Calculated properties

Au1 Sc1 Se2 (space group R-3m, no. 166); r²SCAN+rVV10; formation energy -1.2 eV per atom
dicobalt triselenide (space group P-31c, no. 163); r2SCAN; formation energy -0.3 eV per atom
Hf2 Ir3 Mg2 (space group R-3m, no. 166); r2SCAN; formation energy -0.8 eV per atom
NaTiCl2F2 (space group C2/c); r²SCAN+U; formation energy -2.7 eV per atom
MgPdPt6 (space group P4/mmm); r2SCAN; formation energy -0.3 eV per atom
Eu1 I1 Ni1 O6 (space group P312, no. 149); r2SCAN; formation energy -1.4 eV per atom
Cs1 Fe1 O6 Os1 (space group P312, no. 149); r²SCAN+U; formation energy -1.4 eV per atom
Cr1 Mg1 S4 Sc1 (space group Imma, no. 74); r2SCAN; formation energy -1.6 eV per atom